First-principles data

Calculations on vacancy-ordered double perovskite Cs2SnI6 with r²SCAN+rVV10 yield a crystallographic density Dx of 4.86 g/cm³, an energy relative to competing phases of -34 meV atom⁻¹ and an energy of cohesion of 2.61 eV atom⁻¹.

Calculations on MgAs2O6 [C2/c] with r²SCAN yield a crystallographic density Dx of 3.90 g/cm³, an energy relative to competing phases of 28 meV atom⁻¹ and an energy of cohesion of 4.46 eV atom⁻¹.